{"compound": "ZnSb2F8", "space_group": "C2/m, monoclinic", "method": "HSE", "theoretical band gap [eV]": 5.77}
{"compound": "MnFe2Ge3", "space_group": "Cmmm, orthorhombic", "method": "r²SCAN", "theoretical band gap [eV]": 0.00}
{"compound": "Rb2Na", "space_group": "P6_3/mmc, hexagonal", "method": "r²SCAN+rVV10", "theoretical band gap [eV]": 0.00}
{"compound": "MgWN2", "space_group": "P63/mmc", "method": "DD-RSH-CAM with spin-orbit coupling", "theoretical band gap [eV]": 1.67}